{"compound": "Ta-terminated θ-TaN(0001) slab, bare", "system": "etch step NF3(g) → 2 F (each on 3 Ta) + NF (on 3 Ta) (NF3 breaking its N-F bond), surface unit cell of 0.89 nm²", "method": "RPBE//r2SCAN+rVV10", "remark": "not checked against measurements; its electronic state is in doubt; the surface is metastable, as it has a lower form", "energy barrier from the adsorbed state [eV]": 0.01, "transition-state energy relative to the separated reactants [eV]": 0.20, "effective barrier, defined as the largest rise from any state to a later state [eV]": 0.20}
{"compound": "Si2CN4", "space_group": "Aea2", "system": "Cd on Si's site", "method": "r2SCAN with HSE06 band edges", "remark": "an unsure finite-size correction; the carriers may be the host's own; a charge may not be stable; the host's gap may be too narrow", "transition level (2−/4−) above E_v [eV]": 5.07, "transition level (2−/4−) below E_c [eV]": 0.70}
{"compound": "charge-compensated K-doped tetragonal Hf0.5Zr0.5O2 (P42/nmc) with K on 6.25% of cation sites and vacancies on 4.69% of O sites", "system": "zero external stress, random alloy modelled by one Hf15Zr15K2O61 SQS", "method": "HSE06", "remark": "not checked against measurements; the tetragonal cell is distorted, and is tetragonal only on average", "mean high-frequency relative permittivity": 4.41}
{"compound": "Si(100)-(2×1) surface made up of H–Si–Si–OH dimers with all OH groups on one side of the row", "system": "band of the Si-O stretch of OH bonded to Si (one mode per cell) at the reacting site after the step O-H* + MoO2Cl2 → O-MoO2Cl* + HCl, 1.2 nm² supercell", "method": "rev-vdW-DF2", "remark": "the product may have lower forms", "ν̃_harm [1/cm]": 773}
{"compound": "Ir(111)-(2×2) with 0.25 ML of O in fcc sites", "system": "O atom (bonded to C, and to Ir of the surface) of intact adsorbed EtCOOH, coverage 0.98 × 10¹⁴ cm⁻²", "method": "RPBE ΔSCF on r2SCAN+rVV10 geometries", "remark": "not checked against measurements; at best metastable, as a reacted form is lower", "core-level O 1s binding-energy shift (relative to O bonded to C in gaseous EtCOOH, after adding the adsorbate-free surface's work function) [eV]": -0.51}
{"compound": "amorphous InGaZnO4", "system": "reaction In-O + H2 → In-H + H-O of one molecule with one In-O bond, at one 2.18 Å bond picked as typical, with the attacked In bonded to 5 O, and the leaving O to 1 Ga, 1 Zn and 1 In at angles of 114° and 126° to the bond, at the transition state", "method": "r2SCAN+rVV10", "remark": "a learned potential made the glass; reducing the cations instead may be far more favourable", "Bader charge on the attacked In atom [e]": 1.86, "net Bader charge on the departing O [e]": -1.27, "Bader charge of the molecule's attacking hydrogen [e]": -0.37, "Bader charge q(H) of the transferred atom [e]": 0.37}
{"compound": "amorphous Ga-Zn oxide (Ga:Zn = 1:1)", "system": "O atom (bonded to 2 Ga and 1 Zn; 3.06 Å from the defect) at an O vacancy with one H 2.2 Å away (charge -1; as H on metal; the missing O was bonded to 1 Ga and 3 Zn; the metals nearest to the vacant site are Ga at 1.5 Å, Zn at 1.7 Å, Zn at 1.8 Å, Zn at 2.0 Å and Ga at 3.3 Å)", "method": "HSE06 on r2SCAN geometries", "remark": "such values missed their lab check; a learned potential made the glass; metals trap two of the electrons", "¹⁷O QCC (C_Q) [MHz]": 5.36}
{"compound": "hydroxylated monoclinic HfO2(-111), with 2.3 terminal OH and 2.3 bridging OH per nm²", "system": "N atom (in C4H12GaN2; bonded to 2 C and Ga, and to Hf of the surface; one of 2 alike) of the adsorbed product of the step O-H* + Ga(NMe2)3 → O-Ga(NMe2)2* + HNMe2, coverage 0.76 per nm²", "method": "HSE06 ΔSCF on r2SCAN+rVV10 geometries", "remark": "not checked against measurements; the product may have lower forms", "core-level N 1s binding-energy shift (relative to N bonded to 2 C and Ga in gaseous Ga(NMe2)3) [eV]": 0.11}